Computed values

hydroxylated monoclinic HfO$_2$ ($\bar{1}$11) facet with 2.3 terminal OH and 2.3 μ-OH groups per nm², F atom (bonded to C; one of 3 alike) of intact adsorbed CF3COOH, adsorbate coverage of 0.76 per nm² | r²SCAN+rVV10 (remark: at best metastable, as a reacted form is lower; a bond of the surface opens) | bond length F-C: 1.34 Å | height above the adsorbate-free surface's top heavy atom: 1.6 Å
clean (111) surface of iridium, F atom (bonded to C; one of 3 alike) of intact adsorbed CF3, adsorbate coverage of 0.98 per nm² | r²SCAN+rVV10 | bond length F-C: 1.36 Å | height above the adsorbate-free surface's top heavy atom: 2.7 Å
bare alpha-Al$_2$O$_3$ (0001), F atom (in C2F3O2; bonded to C, and to Al of the surface) of reacted CF3COOH (split into C2F3O2 (on Al) and H (on O)), adsorbate coverage of 0.73 per nm² | r²SCAN+rVV10 (remark: other products may be lower) | bond length F-C: 1.46 Å | bond length F-Al (to the surface): 2.00 Å | height above the adsorbate-free surface's top heavy atom: 2.2 Å
4H-SiC, vanadium at the Si position neighboring an interstitial F atom, 4H, q = +2, Cs symmetry | r2SCAN | bond length F-C (at the defect): 1.455 Å | net spin moment: 0 μB
α-cristobalite SiO$_2$(101) surface with 2.4 OSi(CH3)3 and 2.4 OH groups per nm², F atom (in C5H2F6O2; bonded to C; one of 6 alike) of reacted hexafluoroacetylacetone (enol) (turned into C6H5F6O2 (with CH3 from the slab, on Si)), adsorbate coverage of 0.61 per nm² | r²SCAN+rVV10 (remark: one of several forms of this termination; other products may be lower) | bond length F-C: 1.34 Å | height above the adsorbate-free surface's top heavy atom: 3.3 Å
bare Cu(111), F atom (bonded to C) of intact adsorbed CF, coverage 1.14 per nm² | r²SCAN+rVV10 | bond length F-C: 1.31 Å | height above the adsorbate-free surface's top heavy atom: 2.6 Å
Si$_{0.5}$Ge$_{0.5}$(100)-(2×1) with the dangling bond of every dimer atom saturated by one H, F atom (in C5H3F6O2; bonded to C; one of 6 alike) of reacted hexafluoroacetylacetone (enol) (turned into C5H3F6O2 (with H from the slab, on Si)), adsorbate coverage of 0.82 per nm² | r²SCAN+rVV10 (remark: one random arrangement of the alloy; other products may be lower) | bond length F-C: 1.34 Å | height above the adsorbate-free surface's top heavy atom: 4.6 Å
Ru(0001) with 1 ML of H in fcc sites, F atom (in CHF3, which has no bond to the surface; bonded to C; one of 3 alike) of reacted CF3 (turned into CHF3 (with H from the slab, with no bond to the surface)), adsorbate coverage of 0.99 per nm² | r²SCAN+rVV10 (remark: other products may be lower) | bond length F-C: 1.34 Å | height above the adsorbate-free surface's top heavy atom: 3.4 Å
NiAl(110) (clean surface), F atom (bonded to C; one of 2 alike) of intact adsorbed CF2, adsorbate coverage of 1.08 per nm² | r²SCAN+rVV10 (remark: at best metastable, as a reacted form is lower) | bond length F-C: 1.32 Å | height above the adsorbate-free surface's top heavy atom: 2.7 Å
(110) surface of molybdenum with a 2×1 superstructure of oxygen in threefold hollows at half-monolayer coverage, F atom (in C5HF6O2; bonded to C; one of 6 alike) of reacted hexafluoroacetylacetone (enol) (split into C5HF6O2 (on Mo) and H (on O)), adsorbate coverage of 0.89 per nm² | r²SCAN+rVV10 (remark: other products may be lower) | bond length F-C: 1.35 Å | height above the adsorbate-free surface's top heavy atom: 1.9 Å
clean (111) surface of rhodium, F atom (bonded to C; one of 3 alike) of intact adsorbed CF3, adsorbate coverage of 1.01 per nm² | r²SCAN+rVV10 | bond length F-C: 1.36 Å | height above the adsorbate-free surface's top heavy atom: 2.7 Å
bare NiSi(010), in the setting Pnma, whose b is the shortest axis, F atom (bonded to C; one of 6 alike) of intact adsorbed hexafluoroacetylacetone (enol), coverage 0.89 per nm² | r²SCAN+rVV10 (remark: the thin slab distorts; the surface is metastable, as it has a lower form) | bond length F-C: 1.34 Å | height above the adsorbate-free surface's top heavy atom: 3.2 Å